Calculated properties

Ti-terminated PbTiO3(100) with a Re(0001) overlayer by r2SCAN+rVV10 (remark: this method failed a lab check: a work of adhesion's change between two substrates) → work of separation W_sep 1.92 J/m2, work of adhesion (limited to the metal's work of cohesion) 1.92 J/m2, contact angle 114 deg
PtTeS/Mo0.25W0.75Se2 heterobilayer by r2SCAN+rVV10 (remark: unreliable, as it has next to no gap) → interlayer binding energy 16.5 meV Å⁻², d_interlayer 3.35 Å, interface dipole (ID) 0.248 eV
hexagonal BN(0001)/trigonal SnS2(0001) interface by r2SCAN+rVV10 → work of separation W_sep 0.304 J/m2, smallest cross-interface atomic separation 3.33 Å, dipole-induced potential shift at the interface -0.166 eV
Pd2Si/BeTe(110) by r2SCAN with HSE06 band edges (remark: this method failed a lab check: a barrier's change between two contacts on one III–V crystal; this method failed a lab check: a barrier's change between two nitrides or other such compounds on Si or Ge) → n-type Schottky barrier height 1.77 eV, p-type Schottky barrier height 0.641 eV